{"formula": "rutile SnO2", "case": "Na_i migration, singly positive", "xc": "CCSD(T) embedded in RPA+", "remark": "this method missed its lab check", "E_mig for diffusion along [0 0 1] [eV]": 0.25}
{"formula": "Na2Te2O5", "sg": "C2/c", "case": "N dopant on an O site, site 8f at 0.15 0.5 0.25, in the growth that favours it most", "xc": "r²SCAN with HSE06 band edges", "remark": "further charges may be stable", "E_form (E_F at midgap) [eV]": 2.89}
{"formula": "AgIn0.75As0.25Se2", "sg": "R-3m", "case": "random substitutional alloy", "xc": "DFT (r2SCAN)", "atomic volume [A^3/atom]": 22.3}
{"formula": "MnWF6", "sg": "R-3", "case": "(01-12) surface, ending in F over 2 F", "xc": "r²SCAN+U", "μ_loc (topmost W atoms) [Bohr magnetons]": 0.84, "μ_loc (topmost Mn atoms) [Bohr magnetons]": 4.16}
{"formula": "BaAu2O4", "sg": "I41/a", "case": "antisite Au on the Ba sublattice", "xc": "hybrid DFT (HSE06)", "(+/0) level relative to the valence band maximum [eV]": 0.17, "(+/0) level's depth below the conduction band minimum [eV]": 2.92, "(0/-) level relative to the valence band maximum [eV]": 1.27, "(0/-) level's depth below the conduction band minimum [eV]": 1.83}
{"formula": "GaAl2N3", "sg": "Cm", "case": "Si dopant on an Al site, site 2a at 0.67 0 0.33, in the growth that favours it most", "xc": "r²SCAN with HSE06 band edges", "formation energy (charge +1, Fermi level at VBM) [eV]": -2.58, "formation energy (charge 0, Fermi level at VBM) [eV]": 2.05}
{"formula": "double perovskite Cs2NaErCl6", "case": "missing Cl atom, in the growth that favours it most", "xc": "r²SCAN+rVV10 with HSE06 band edges", "E_form (E_F at midgap) [eV]": -0.52}
{"formula": "(110)-oriented A15 Mo3Si surface", "sg": "Pm-3n", "case": "terminated by half a layer of Si, with Mo beneath", "xc": "DFT (r2SCAN)", "Δz of surface Si (positive away from the slab center) [Å]": -0.20}
{"formula": "(100)-oriented Sr3NF3 surface", "sg": "Pm-3m", "case": "SrF2-terminated, with Sr2NF beneath, from the bulk band edges", "xc": "DFT (r2SCAN)", "E_vac − E_CBM [eV]": 0.49}
{"formula": "(102)-oriented chalcopyrite-type CuPN2 surface", "case": "N-terminated, with Cu2P2N2 beneath, from the bulk band edges", "xc": "hybrid DFT (HSE06)", "valence band maximum below the vacuum level [eV]": 5.97}
{"formula": "(100)-oriented Hg2P3Cl surface", "sg": "C2/c", "case": "Hg-terminated, with P beneath, from the bulk band edges", "xc": "hybrid DFT (HSE06)", "valence band maximum below the vacuum level [eV]": 5.78}
{"formula": "Nb2CTeSe", "sg": "P3m1", "xc": "r²SCAN+rVV10", "formation energy from the elements [eV atom⁻¹]": -0.78}